1. Co4NiAl5 (P4/mmm): r2SCAN calculated Eg 0.00 eV
2. Mo4Cu3Ni3 (P3m1): MACE-MPA-0 (machine-learned potential) lowest zone-center optical phonon frequency (negative if imaginary) -46.75 cm-1
3. In3Se4 (R-3m), -3.6% axial strain in the [1-100] direction: r2SCAN+D3(BJ) unit cell dimension c 38.67 Å, theoretical density 6.306 g/cc, mean nearest-neighbor separation 2.694 Å, shortest In–X distance (X in the first shell) 2.623 Å, first-shell In bond distance (max.) 2.830 Å, mean transverse normal strain 1.127 % [measured: unstrained In3Se4 (layered rhombohedral, R-3m): a = 3.964, c = 39.59 Å]
4. IrPd5Si3 (I-4m2): r2SCAN+rVV10 formation energy -0.65 eV/atom
5. Cs3AlF6 (I4/m): PBEsol C11 48.94 GPa, C12 32.01 GPa, C13 24.10 GPa, C33 67.17 GPa, C44 -4.62 GPa
6. Hf2CrZn (P4/mmm): MACE-MPA-0 (machine-learned potential) (remark: without LO-TO splitting) highest-frequency Γ mode without LO–TO splitting 192 cm-1
7. MgBeSi2As4 (I-4), (001) in-plane biaxial strain of -1%: PBEsol volume per atom 20.9 Å3/atom
8. Sr2NiF6 (Cmce): HSE06 highest spin magnetic moment among all atomic sites 1.801 Bohr magnetons
9. Hf2V7C6 (P1): PET-OMAD-S (machine-learned potential) incompressibility 208 GPa
10. ScP (P-6m2), -1.5% axial strain in the [11-20] direction: rSCAN D(E) averaged from about 0.2 eV below to about 0.2 eV above EF 0.094 states/eV per atom
11. COTe (R3m), +2% axial strain in the [11-20] direction: SCAN0 calculated minimum direct band gap 5.019 eV
12. Ba2Al2O5 (Immm): PBEsol volume per atom 22.1 Å3/atom